First-principles data

amorphous Ga-Zn-O with Ga:Zn = 5:1, Ga atom (bonded to 5 O; 3.44 Å from the defect) at an O vacancy (charge 0; the missing O was bonded to 3 Ga; nearest metals Ga at 1.5 Å, Ga at 1.5 Å, Ga at 2.0 Å, Ga at 3.2 Å and Zn at 3.3 Å); DFT-r2SCAN (remark: not checked against measurements; a learned potential made the glass; with the core hole its sign may differ); initial-state Ga 1s binding-energy shift (relative to its element's mean in the defect-free film): -0.06 eV; initial-state Ga 1s binding-energy shift (relative to the same atom without the defect): 0.07 eV